First-principles data

* the reaction Al(N(CH3)2)3Cl* → Al(N(CH3)2)3* + Cl* on Al-terminated θ-CuAl2(001): rev-vdW-DF2 (remark: this method puts whole depositions too far uphill) reaction energy relative to isolated adsorbed species, without coadsorbate interactions 0.34 eV
* isolated neutral Si–La diatomic system, lowest-energy state found, separate α and β spatial orbitals: scalar-relativistic LDA (remark: unlike r2SCAN's) number of unpaired electrons (nα − nβ) at r = 0.3 Å 5, number of unpaired electrons (nα − nβ) at r = 0.45 Å 1, number of unpaired electrons (nα − nβ) at r = 0.7 Å 1, number of unpaired electrons (nα − nβ) at r = 0.8 Å 1
* bare cubic TaN(100), distorted, H2 adsorbed, slab cell with a surface area of 1.54 nm²: optB88-vdW//r²SCAN+rVV10 (remark: not checked against measurements; a structure isn't fully relaxed; its electronic state is in doubt; the ideal slab's distortion is peculiar to this cell) ΔE_ads for the molecularly adsorbed state (negative = stable) -0.08 eV
* second transition state in the aqueous cleavage of the B-O bond of B(OH)2-OSi(OH)3 (a cluster model of borosilicate glass) by H3PO4, 2 further explicit waters, etchant at 1 mol/L, associative path; at this point: H transfer: B3LYP-D4/C-PCM B(central)–O(leaving) bond length 1.539 Å, imaginary frequency magnitude 450 1/cm
* gas-phase dissociative ionization e⁻ + NHEt → NEt + H⁺ + 2 e⁻, parent molecule: ethylaminyl radical: r²SCAN-D4//ωB97X-D3(BJ) (remark: not checked against measurements) reaction threshold energy from thermochemistry at 0 K 17.17 eV
* amorphous InGaZnO4, In atom (with a share of the trapped electrons; neighbours O at 2.09, 2.10, 2.23 and 2.37 Å; nearest metal In at 2.81 Å; 1.96 Å from the defect) at an O vacancy (charge 0; the missing O was bonded to 2 In and 1 Zn; nearest metals In at 1.7 Å, In at 2.0 Å, Zn at 2.6 Å, Ga at 3.4 Å and Ga at 3.7 Å): HSE06 on r²SCAN geometries (remark: such values missed their lab check, which had only other elements; a learned potential made the glass; the sign means little, as η is near 1) ¹¹⁵In NQCC (C_Q) 171 MHz, quadrupolar asymmetry parameter ηQ 0.97
* gaseous RhCp, name: (cyclopentadienyl)rhodium: CCSD(T)//ωB97X-D3(BJ) (remark: not checked against measurements) IP_vert 6.61 eV, AIE 6.45 eV, vertical electron affinity (VEA) 0.74 eV, adiabatic electron affinity (EA_a) 0.76 eV, VDE of the anion 0.80 eV
* oxidative addition reaction MoCl₄ + SiH₄ → MoH(SiH₃)Cl₄ in the gas phase: CCSD(T)//ωB97X-D3(BJ) (remark: the same calculation in ωB97M-V missed its lab check on activation energies; part of the path wasn't followed, so the barrier may be higher; its basis overbinds saddles with such heavy atoms, so the barrier is probably too low) 298 K enthalpy of the transition structure on the singlet PES relative to infinitely separated reactants 113.4 kJ mol⁻¹
* CH₂CH(CH)O* + O* → CH₂CH(C)O* + OH* step on the (211) surface of Rh: RPBE//rev-vdW-DF2 (remark: not checked against measurements) reaction energy relative to isolated adsorbed species, without coadsorbate interactions -0.75 eV
* InGaZnO4 (R3m) with Ge on 25% of the In sites (3.1×10²¹ cm⁻³), crystal with Ga and Zn in separate layers, periodic array of neutral dopants, at the undoped r2SCAN lattice, no spin-orbit coupling: HSE06 on r²SCAN geometries (remark: not checked against measurements) relative band velocity at EF (doped/undoped, with the dopant-array band-folding correction) 1.04, Bloch character of the unfolded band at the Fermi energy 89 %, Ge contribution to the band at the Fermi level 8.5 %, host band weight on the substitution site before doping (at the Fermi surface) 5.7 %
* a-InGaZnO (In:Ga:Zn = 10:1:1), O atom (bonded to 4 In; 2.70 Å from the defect) at interstitial H (charge -1; as a hydroxyl; nearest metals In at 2.4 Å, In at 2.5 Å, In at 2.5 Å, In at 2.6 Å and In at 3.1 Å): DFT (r2SCAN) (remark: such values missed their lab check; a learned potential made the glass; it may ionize in a larger cell; metals trap two of the electrons, and in HSE06 such forms are almost never as stable as charge +1; includes a lasting rearrangement of the glass) ¹⁷O QCC (C_Q) 1.98 MHz, quadrupolar asymmetry parameter ηQ 0.60
* RhAl(110) slab, Al/Rh-terminated, with adsorbed atomic Cl: rev-vdW-DF2 change in zero-point energy upon adsorption 0.03 eV, net Bader charge of the adsorbate -0.65 e, work function change upon adsorption at one adsorbate per 1.01 nm² 0.01 eV, highest-frequency harmonic mode of the adsorbate 221 1/cm
* ordered In₀.₁₂₅Al₀.₈₇₅N in #8, In-site Ge (Ge(In)), ordered alloy: DD-RSH-CAM + a hydrogenic model with r²SCAN's band mass (remark: this method missed its lab check) ε(+1/0) − Ev 5.17 eV, Ec − ε(+1/0) 0.05 eV
* amorphous Si2N2O with 1.7 NH2, 3.4 OH and 3.4 NH per nm², reaction O-[C3H9Si]* + HfCl4 → O-HfCl3* + [C3H9Si]Cl at a full inhibitor layer of (dimethylamino)trimethylsilane (bound by SiMe3(NMe2) + H* → SiC3H9* + C2H7N; 2.5 per nm²), 1.18 nm² cell, gas at 10 Pa: transition-state theory on optB88-vdW//r²SCAN+rVV10 (remark: not checked against measurements; its edge-sharing tetrahedra may be unusually reactive; one patch of a glass that a learned potential made; the slab has a lower form; with estimated vibrations) activation energy of the reaction from the adsorbed state, from the local Arrhenius slope at 250 °C 1.97 eV, common logarithm of the forward reaction rate coefficient (per second, from the adsorbed state) at 250 °C -5.9, base-10 logarithm of the reverse rate coefficient in s⁻¹ at 250 °C 1.6, log10(k_des/s⁻¹) of the gaseous product at 250 °C 13.0, log10 of the reaction probability per impingement at T = 250 °C -19.4
* planar-constrained hexagonal h-ZnO with 25% of the cations replaced by Ca, fully relaxed, single Zn₃₆Ca₁₂O₄₈ SQS: DFT (r2SCAN) (remark: the same calculation in HSE06 missed its lab check) theoretical energy gap (counting any defect levels) 1.9 eV
* Bi2PdO4 in I4cm, r2SCAN structure: DFT (PBEsol) (remark: it has a gap, or nearly one, in some functional, so may be no metal) specific Sharvin conductance, (001) plane 0.142 ×10¹⁵ S/m², specific Sharvin conductance, (100) plane 0.130 ×10¹⁵ S/m², specific Sharvin conductance, (110) plane 0.131 ×10¹⁵ S/m², specific Sharvin conductance, (101) plane 0.146 ×10¹⁵ S/m², specific Sharvin conductance, (111) plane 0.148 ×10¹⁵ S/m²